1. the reaction SiH3N(CH3)2* → SiH2N(CH3)2* + H* on Si-terminated CoSi2(111) precovered with 3.6 CO per nm², 1.12 nm² cell: RPBE//rev-vdW-DF2 (remark: the reactant is unbound in this method, so this means little) forward activation barrier from the adsorbed reactant 0.66 eV
2. wurtzite AlN with 16.7% Ca and 16.7% Si on the cation sublattice, (0001) film, in-plane biaxial strain 0%, a single quasi-random Al32Ca8Si8N48 configuration, best (lowest) unconstrained path found for reversing P in 48 f.u.: HSE06 on r2SCAN+rVV10 geometries calculated band gap (at the transition state) 3.59 eV
3. the first transition state in the aqueous cleavage of the Si-O bond of SiF-O at a corner of the cube Si8O12, whose other corners bear H (a cluster model of SiO2) by HF, 3 further explicit waters, etchant at 1 mol/L, associative path; at this point: Si-F forms and 2 H transfers: B3LYP-D4/C-PCM internuclear distance of the scissile Si–O bond to the leaving group 1.626 Å, imag. freq. (abs. value) 185 cm⁻¹, forming Si–F bond distance 2.174 Å, angle θ between the incipient bond and the bond to the leaving group (LG) 81 deg
4. α-cristobalite SiO2(101) with 4.9 single silanols per nm², band of the Si-O stretch of O bonded to Hf and Si (mixed with the rock of CH3 bonded to C; one mode per cell) at the reacting site after the step O-HfCl3* + iPrOH → O-HfCl2(OiPr)* + HCl (earlier: HfCl4 binds at O-H and loses Cl as HCl), 1.6 nm² cell: PBEsol (remark: not checked against measurements; another conformer than in r2SCAN+rVV10; the product may have lower forms; rough, from few k-points) per-cell infrared absorption intensity summed over x and y in the surface plane 130 km/mol